Simulation summary

HSE predicts that a nitrogen-on-oxygen substitution paired with a nitrogen-on-oxygen substitution (N(O)–N(O)) in corundum (Al2O3) has a net spin magnetic moment m_s at defect charge +2 of 2 Bohr magnetons, a net spin magnetic moment m_s at defect charge +1 of 1 Bohr magnetons, a net spin magnetic moment m_s at defect charge 0 of 0 Bohr magnetons, a net spin magnetic moment m_s at defect charge -1 of 1 Bohr magnetons and a net spin magnetic moment m_s at defect charge -2 of 0 Bohr magnetons.
r²SCAN gives the (010) surface plane of monoclinic Sr2W2N5 in C2/m (Sr2W2N5-terminated, with Sr2W2N5 beneath) a mean in-plane tensile surface stress of 1.5 N/m.
r2SCAN+rVV10 predicts that monoclinic AsP in C2/m has a monolayer thickness t (top to bottom atomic plane) of 1.44 Å, a strain ε of the layer when freed from the bulk of -0.4 %, a center-to-center distance between adjacent layers in the bulk of 4.63 Å and a minimum interlayer atom–atom distance of 3.76 Å.
HSE gives zinc on the titanium site (Zn(Ti)) in tetragonal Zn2TiO4 (remark: further charges may be stable) a charge-state transition level (+1/-1) referenced to the VBM of 0.77 eV, a charge-state transition level (+1/-1) under the CBM of 3.39 eV, a charge-state transition level (-1/-2) referenced to the VBM of 1.03 eV and a charge-state transition level (-1/-2) under the CBM of 3.13 eV.
HSE gives the (10-10) surface plane of hexagonal Y2AgCuO4 in P-6m2 (AgO2-terminated, with 2 Y beneath, from the bulk band edges) an ionisation energy of 5.54 eV.
DD-RSH-CAM gives a titanium-on-gallium substitution (Ti(Ga)) in wurtzite GaN (remark: further charges may be stable) an emission bandwidth at room temperature for hole capture by a center of charge 0 of 0.61 eV.
DD-RSH-CAM gives the hydrogen interstitial (H(i)) in orthorhombic GaTeCl in Pnnm a charge-state transition level (+1/-1) referenced to the VBM of 2.23 eV and a charge-state transition level (+1/-1) under the CBM of 1.37 eV.
r2SCAN+rVV10 predicts that the (103) surface of SrSn4Te5 in Immm (ending in SnTe over SnTe and SrTe, from the bulk band edges) has a CBM depth below vacuum of 3.52 eV.
r2SCAN with HSE06 band edges gives a carbon-on-nitrogen substitution (C(N)) in hexagonal Zr2N2Se in P63/mmc a charge-state transition level (+3/+2) referenced to the VBM of 0.06 eV, a charge-state transition level (+3/+2) under the CBM of 1.10 eV, a charge-state transition level (0/-1) referenced to the VBM of 0.27 eV and a charge-state transition level (0/-1) under the CBM of 0.88 eV.
r²SCAN predicts that Ca3MnN3 in Cmcm has a minimum Mn–N interatomic distance of 1.77 Å and a minimum Ca–N interatomic distance of 2.38 Å.
r²SCAN predicts that the (100) surface plane of tetragonal V5CrSi2 in P-4m2 (terminated by a half-occupied layer of V, with VCrSi beneath) has a WF of 3.92 eV.
r2SCAN+rVV10 with HSE06 band edges predicts that an aluminum monovacancy (V(Al)) in tetragonal Ag2InAlSe4 in I-4 (remark: further charges may be stable) has a number of unpaired spins in charge state 0 of 1, a number of unpaired spins in charge state -2 of 1 and a number of unpaired spins in charge state -3 of 0.00.